First-principles data

Q: What does r²SCAN give for YTcRu (Cmcm, no. 63)?
A: The theoretical bandgap is 0.00 eV.

Task: estimate the r²SCAN+D4 result for Ge$_{2}$Si$_{3}$As (R$\bar{3}$m, no. 166).
Answer: theoretical bandgap 0.49 eV

Task: estimate the TASK result for AgGa$_{2}$AsS$_{2}$ (Pnnm, no. 58).
Answer: theoretical bandgap 1.67 eV

Q: What does HSE give for CaIrH3 (Cmcm)?
A: The theoretical bandgap is 0.00 eV.

Q: What does DD-RSH-CAM give for rock-salt MgO?
A: The theoretical bandgap is 8.57 eV.
Experimentally, MgO (Fm-3m) has a band gap of 7.8 eV (direct).

Q: What does HSE give for CsTbO$_{2}$ (P6$_{3}$/mmc, no. 194) (remark: 4f levels left out)?
A: The theoretical bandgap is 4.21 eV.

Task: estimate the HSE result for InSbS (Pnma, no. 62).
Answer: theoretical bandgap 1.45 eV

Q: What does r²SCAN give for BaO (P6$_{3}$/mmc, no. 194)?
A: The theoretical bandgap is 2.53 eV.
When BaO (Fm-3m) is measured, the band gap is 3.8 eV.

Q: What does HSE give for InGa3S4 (P3m1)?
A: The theoretical bandgap is 2.19 eV.

Task: estimate the DD-r²SCANH with spin-orbit coupling result for Zn3NF3 (Pm-3m).
Answer: theoretical bandgap 4.11 eV

Q: What does DD-r²SCANH with spin-orbit coupling give for Li6Zn13O16 (P-43n)?
A: The theoretical bandgap is 4.26 eV.

Task: estimate the HSE result for MgSi4C4 (R-3m).
Answer: theoretical bandgap 2.35 eV